First-principles data

trigonal Li2SrSiTe4 (space group P3_121) by r2SCAN+rVV10 → net spin moment 0.00 Bohr magnetons per atom
tetragonal ZnBe2N2 (space group I4/mmm) by r2SCANh → calculated band gap 2.90 eV
monoclinic La2Ni2I (space group C2) by r2SCAN → V/N 26.3 Å^3/atom
tetragonal CaHgTi2O6 (space group P4_2/nmc) by G0W0 from r2SCAN, before the exciton → calculated G0W0 band gap without excitonic effects 3.28 eV